orthorhombic CaMgO2 (calcium magnesium oxide) (No. 59) | r2SCAN meta-GGA | volumetric mass density 3.46 g cm⁻³ | energy above the lowest-energy combination of other phases 95 meV atom⁻¹ | cohesive energy 5.37 eV atom⁻¹
orthorhombic SrSc4O6 (No. 63) | r2SCAN meta-GGA | volumetric mass density 4.55 g cm⁻³ | energy above the lowest-energy combination of other phases 78 meV atom⁻¹ | cohesive energy 6.61 eV atom⁻¹ | density of states at the Fermi energy 0.33 per eV per atom
rhombohedral Li6ZnPb (No. 166) | r2SCAN+rVV10 | volumetric mass density 3.76 g cm⁻³ | energy above the lowest-energy combination of other phases 47 meV atom⁻¹ | cohesive energy 2.04 eV atom⁻¹ | density of states at the Fermi energy 0.32 per eV per atom
hexagonal WSi2 (P6222) | r2SCAN+rVV10 | volumetric mass density 10.01 g cm⁻³ | energy above the lowest-energy combination of other phases 72 meV atom⁻¹ | cohesive energy 6.27 eV atom⁻¹; vs experimental value: density 10.12 g/cm³ (CrSi2 type (C40), X-ray density)
tetragonal ErRuAsO (No. 129) | r2SCAN meta-GGA | volumetric mass density 9.36 g cm⁻³ | energy above the lowest-energy combination of other phases -18 meV atom⁻¹ | density of states at the Fermi energy 0.23 per eV per atom
orthorhombic LaScSi3 (No. 63) | r2SCAN+rVV10 | volumetric mass density 4.43 g cm⁻³ | energy above the lowest-energy combination of other phases 52 meV atom⁻¹ | cohesive energy 5.32 eV atom⁻¹ | density of states at the Fermi energy 0.40 per eV per atom
hexagonal Ba5Pa3Te12 (No. 189) | r2SCAN meta-GGA | volumetric mass density 6.02 g cm⁻³ | energy above the lowest-energy combination of other phases -18 meV atom⁻¹ | cohesive energy 4.42 eV atom⁻¹ | density of states at the Fermi energy 0.34 per eV per atom
Nb2Te3 (C2/m) | r2SCAN+rVV10 | volumetric mass density 7.62 g cm⁻³ | energy above the lowest-energy combination of other phases 19 meV atom⁻¹ | cohesive energy 4.75 eV atom⁻¹ | density of states at the Fermi energy 0.41 per eV per atom
triclinic Li9V5Si2O16 (No. 2) | r2SCAN+U | volumetric mass density 3.84 g cm⁻³ | energy above the lowest-energy combination of other phases 46 meV atom⁻¹
murdochite-type Ni6MnO8 (No. 225) | r2SCAN+U+rVV10 | volumetric mass density 6.20 g cm⁻³ | energy above the lowest-energy combination of other phases 7 meV atom⁻¹
monoclinic La7Ga16WO36 (No. 8) | r2SCAN meta-GGA | volumetric mass density 6.18 g cm⁻³ | energy above the lowest-energy combination of other phases 93 meV atom⁻¹ | cohesive energy 5.56 eV atom⁻¹
monoclinic Zr2SnO6 (No. 12) | r2SCAN+U | volumetric mass density 6.35 g cm⁻³ | energy above the lowest-energy combination of other phases 81 meV atom⁻¹
orthorhombic NdVO3 | HSE06 hybrid DFT | volumetric mass density 6.84 g cm⁻³ | energy above the lowest-energy combination of other phases -89 meV atom⁻¹; vs experimental value: density 6.868 g/cm³ (perovskite, from unit-cell volume)
orthorhombic Sr2BiVO6 (No. 36) | r2SCAN meta-GGA | volumetric mass density 5.33 g cm⁻³ | energy above the lowest-energy combination of other phases -1 meV atom⁻¹ | cohesive energy 5.44 eV atom⁻¹
monoclinic Ag16Cd7FeSi8O32 (No. 5) | r2SCAN meta-GGA | volumetric mass density 6.44 g cm⁻³ | energy above the lowest-energy combination of other phases 76 meV atom⁻¹ | cohesive energy 4.39 eV atom⁻¹
tetragonal Sr4As2O (No. 139) | r2SCAN meta-GGA | volumetric mass density 4.46 g cm⁻³ | energy above the lowest-energy combination of other phases -41 meV atom⁻¹ | cohesive energy 4.10 eV atom⁻¹
trigonal Mg36O (No. 156), spin-unpolarized | r2SCAN meta-GGA | volumetric mass density 1.80 g cm⁻³ | cohesive energy 1.86 eV atom⁻¹ | density of states at the Fermi energy 0.32 per eV per atom
orthorhombic CaNi4Si (No. 65) | r2SCAN meta-GGA | volumetric mass density 6.27 g cm⁻³ | energy above the lowest-energy combination of other phases -20 meV atom⁻¹ | cohesive energy 4.63 eV atom⁻¹ | density of states at the Fermi energy 0.48 per eV per atom
hexagonal NiSe (P63/mmc) | r2SCAN+rVV10 | volumetric mass density 7.19 g cm⁻³ | energy above the lowest-energy combination of other phases -17 meV atom⁻¹ | cohesive energy 4.17 eV atom⁻¹; vs experimental value: density 7.2 g/cm³ (hexagonal, 298 K); NiSe (phase not stated): cohesive energy 728 kJ/mol (heats of formation)
Nb2Ga3 (Fdd2) | r2SCAN meta-GGA | volumetric mass density 8.22 g cm⁻³ | energy above the lowest-energy combination of other phases 40 meV atom⁻¹ | cohesive energy 4.63 eV atom⁻¹ | density of states at the Fermi energy 0.46 per eV per atom
Cu2CrS4 (P-42m) | r2SCAN+rVV10 | volumetric mass density 3.67 g cm⁻³ | energy above the lowest-energy combination of other phases 153 meV atom⁻¹ | cohesive energy 3.90 eV atom⁻¹
orthorhombic Hf2ZrGaN (No. 63) | r2SCAN meta-GGA | volumetric mass density 10.65 g cm⁻³ | energy above the lowest-energy combination of other phases 5 meV atom⁻¹ | cohesive energy 6.35 eV atom⁻¹ | density of states at the Fermi energy 0.49 per eV per atom
rhombohedral ordered HgTe0.8Se0.2 (No. 160) | r2SCAN+rVV10 | volumetric mass density 7.88 g cm⁻³ | energy above the lowest-energy combination of other phases 14 meV atom⁻¹ | cohesive energy 1.81 eV atom⁻¹ | density of states at the Fermi energy 0.01 per eV per atom
cubic Cu4ZrTe4 (No. 215) | r2SCAN+rVV10 | volumetric mass density 6.43 g cm⁻³ | energy above the lowest-energy combination of other phases 75 meV atom⁻¹ | cohesive energy 3.96 eV atom⁻¹